When yttrium selenide (Y2Se3) (P21/m) is calculated with r²SCAN+rVV10, the hole conductivity effective mass (directional harmonic mean) is 0.790 m_e. When zinc lead oxide (ZnPb3O4) (Pmm2) is calculated with r²SCAN+rVV10 (remark: doubtful), the hole conductivity effective mass (directional harmonic mean) is 1.421 m_e. When scandium copper tin sulfide (ScCuSnS3) (P21/m) is calculated with DFT (r2SCAN), the hole conductivity effective mass (directional harmonic mean) is 0.615 m_e, the shear modulus (VRH average) is 26.71 GPa, the Hill-averaged Young's modulus is 67.89 GPa, the νH is 0.271 and the polycrystalline longitudinal elastic wave velocity vl is 4.365 km s⁻¹. When Fr2MgTe2 (Ibam) is calculated with DFT (r2SCAN), the hole conductivity effective mass (directional harmonic mean) is 1.250 m_e. When the Li-Ba-Bi compound LiBaBi (P63/mmc) is calculated with DFT (r2SCAN), the hole conductivity effective mass (directional harmonic mean) is 0.204 m_e. We ran DFT (r2SCAN) on magnesium cadmium oxide (MgCd6O7) (Imm2) and found that its hole conductivity effective mass (directional harmonic mean) is 0.333 m_e and its highest Γ-point phonon frequency of the simulation cell is 545.3 cm^-1. When Ga2Si4O11 (P-1) is calculated with r²SCAN+D3(BJ) (remark: doubtful), the hole conductivity effective mass (directional harmonic mean) is 5.885 m_e. When NaLiCdSnTe4 (I-4) is calculated with r²SCAN+SOC, the hole conductivity effective mass (directional harmonic mean) is 0.381 m_e. We ran PBEsol+SOC on ReLi2Br2Cl4 (P-1) (remark: not the ground state; doubtful) and found that its hole conductivity effective mass (directional harmonic mean) is 1.932 m_e. We ran DFT (PBEsol) on BaScAgTeSe2 (Cmc21) and found that its hole conductivity effective mass (directional harmonic mean) is 0.376 m_e, its shear modulus (VRH average) is 25.98 GPa, its Hill-averaged Young's modulus is 66.02 GPa, its highest Γ-point phonon frequency of the simulation cell is 220.1 cm^-1, its enthalpy of mixing ΔH_mix from the Cmcm end members BaScAgSe3 and BaScAgTe3 is 5.242 meV per atom and its νH is 0.270. When HgRb2GeSe4 (I-4) is calculated with DFT (r2SCAN), the hole conductivity effective mass (directional harmonic mean) is 0.775 m_e. When AlSc2Na3Sb3H3 (R3) is calculated with DFT (r2SCAN), the hole conductivity effective mass (directional harmonic mean) is 0.838 m_e. We ran DFT (LDA) on Zn2Cd3SeTe4 (R3m) (remark: doubtful: the gap is so narrow that the bands may be inverted) and found that its hole conductivity effective mass (directional harmonic mean) is 0.111 m_e. When thallium tin gallium fluoride (TlSnGaF6) (P3) is calculated with TASK (remark: doubtful), the hole conductivity effective mass (directional harmonic mean) is 3.281 m_e. When CsLuTe2 (R-3m) is calculated with DFT (r2SCAN), the hole conductivity effective mass (directional harmonic mean) is 0.344 m_e. When tin lead scandium iodide (SnPbScI7) (Cm) is calculated with DFT (r2SCAN), the hole conductivity effective mass (directional harmonic mean) is 1.211 m_e.